Computed values

Q: What does HSEsol give for TiGaF5 [C2/c]?
A: The computed widest gap near the Fermi level is 2.899 eV and the computed gap between filled and empty levels is 2.899 eV.

Task: estimate the HSE06 result for F on the O site (site 2 of 3) in Ag1 O8 Pd4 [C2/m, monoclinic] (1/16 substitution).
Answer: density of states within about 0.4 eV of the Fermi level 0.099 states/eV per atom

Task: estimate the PBEsol result for Ge on the Ga site (next to 5 Ga, 1 Sn and 6 Ti) in Ga5 Sn1 Ti4 [P4/m, tetragonal] (1/15 substitution).
Answer: density of states within about 0.4 eV of the Fermi level 0.541 states/eV per atom

Task: estimate the LAK result for Cd2 Mg2 Se1 Te3 [Pm, monoclinic].
Answer: formation energy -0.86 eV/atom

Q: What does TM give for a (010)-oriented surface of Ga1 In1 S2 Se1 [Cm, monoclinic] (3.8 Å thick film) (remark: doubtful: it includes the strain energy of another functional's geometry)?
A: The surface energy is 0.38 J/m2.

Task: estimate the BEEF-vdW result for Pt2 Sc4 Zn1 [R-3m, rhombohedral].
Answer: density of states within about 0.4 eV of the Fermi level 0.801 states/eV per atom

Q: What does PBEsol give for Al2 Ni1 Ti1 [Cmcm, orthorhombic]?
A: The elastic Debye temperature is 529.8 K.

Q: What does r2SCAN give for a (10-11)-oriented surface of Se3 Ti2 [R-3c, rhombohedral] (5.2 Å thick film)?
A: The surface energy is 0.48 J/m2.